When Cd₃Pb₉Se₄S₂Te₆ (C2/m) is calculated with r2SCAN, the mean Se–neighbor distance (6 nearest neighbors) is 3.085 angstrom and the mean S–neighbor distance (6 nearest neighbors) is 3.025 angstrom.
When TeSe3O12 (P-1) is calculated with PBE, the mean Se–neighbor distance (6 nearest neighbors) is 1.855 angstrom.
When ordered NaBiSe₁.₅S₀.₅ (Imm2) is calculated with LDA, the mean Se–neighbor distance (6 nearest neighbors) is 2.909 angstrom.
We ran PBEsol on SnCdPbSe₃ (Cm) and found that its mean Se–neighbor distance (6 nearest neighbors) is 2.954 angstrom.
When Cd₃S₂Se (C2/m) is calculated with r2SCAN, the mean Se–neighbor distance (6 nearest neighbors) is 2.815 angstrom.
When SnPb₄MgSe₆ (P2/m) is calculated with PBE, the mean Se–neighbor distance (6 nearest neighbors) is 3.046 angstrom.
When Sn₂CdPb₃Te₄Se₂ (Cmmm) is calculated with PBEsol, the mean Se–neighbor distance (6 nearest neighbors) is 3.094 angstrom.
We ran PBEsol on Fe₄TeSeO₁₂ (Cmmm) and found that its mean Se–neighbor distance (6 nearest neighbors) is 1.945 angstrom.
When BiSb₃SeSTe₄ (Cm) is calculated with PBE+D3(BJ), the mean Se–neighbor distance (6 nearest neighbors) is 2.996 angstrom and the mean S–neighbor distance (6 nearest neighbors) is 2.943 angstrom.
We ran PBEsol on Y₃Se₂S (Immm) and found that its mean Se–neighbor distance (6 nearest neighbors) is 2.855 angstrom.
We ran r2SCAN on Cd₃Pb₉SeS₅Te₆ (Cm) and found that its mean Se–neighbor distance (6 nearest neighbors) is 3.074 angstrom and its mean S–neighbor distance (6 nearest neighbors) is 3.012 angstrom.
When ordered Pb₂SnS₂Te₀.₅Se₀.₅ (C2) is calculated with PBEsol, the mean Se–neighbor distance (6 nearest neighbors) is 3.005 angstrom and the mean Te–neighbor distance (6 nearest neighbors) is 3.106 angstrom.
We ran r2SCAN on Mg₆SeSTe₄ (Cm) and found that its mean Se–neighbor distance (6 nearest neighbors) is 2.810 angstrom and its mean S–neighbor distance (6 nearest neighbors) is 2.745 angstrom.